Simulation summary

1. Sr2CaZnN (P4/mmm): r2SCAN+rVV10 nearest neighbours (Ca–N) 2.41 Å, nearest neighbours (Sr–N) 2.62 Å, nearest neighbours (Sr–Zn) 3.56 Å
2. CoNi6Pt (P-6m2): DFT (r2SCAN) nearest neighbours (Ni–Ni) 2.45 Å, nearest neighbours (Co–Ni) 2.51 Å, nearest neighbours (Ni–Pt) 2.52 Å
3. Ba2CuZn (P63/mmc): r2SCAN+rVV10 nearest neighbours (Cu–Zn) 2.61 Å, nearest neighbours (Ba–Cu) 3.35 Å
4. La3ZrP5 (P63/mcm): DFT (r2SCAN) nearest neighbours (Zr–P) 2.66 Å, nearest neighbours (La–P) 2.98 Å, nearest neighbours (P–P) 3.00 Å
5. LaMgAuSn (F-43m): DFT (r2SCAN) nearest neighbours (La–Au) 3.19 Å, nearest neighbours (La–Sn) 3.19 Å, nearest neighbours (Mg–Au) 3.19 Å
6. TaCr3Ga2C2 (P3m1): DFT (r2SCAN) nearest neighbours (Cr–C) 1.98 Å, nearest neighbours (Ta–C) 2.19 Å, nearest neighbours (Cr–Ga) 2.70 Å
7. Ti2Mn3Si (P63/mmc): DFT (r2SCAN) nearest neighbours (Mn–Mn) 2.36 Å, nearest neighbours (Mn–Si) 2.45 Å, nearest neighbours (Ti–Mn) 2.83 Å
8. Se (Cc): r2SCAN+rVV10 nearest neighbours (Se–Se) 2.29 Å
9. CaCoGa2 (Cmcm): DFT (r2SCAN) nearest neighbours (Co–Ga) 2.44 Å, nearest neighbours (Ca–Co) 2.87 Å
10. Sc2ZrCoCu2Al3 (Amm2): DFT (r2SCAN) nearest neighbours (Cu–Al) 2.51 Å, nearest neighbours (Co–Al) 2.53 Å, nearest neighbours (Zr–Co) 2.62 Å, nearest neighbours (Sc–Co) 2.66 Å
11. Mg4Ga2Al5 (P2/m): DFT (r2SCAN) nearest neighbours (Ga–Ga) 2.66 Å, nearest neighbours (Ga–Al) 2.71 Å, nearest neighbours (Al–Al) 2.74 Å, nearest neighbours (Mg–Ga) 2.89 Å
12. Ba2PdZnAl6 (R-3m): DFT (r2SCAN) nearest neighbours (Pd–Al) 2.47 Å, nearest neighbours (Zn–Al) 2.70 Å, nearest neighbours (Ba–Al) 3.59 Å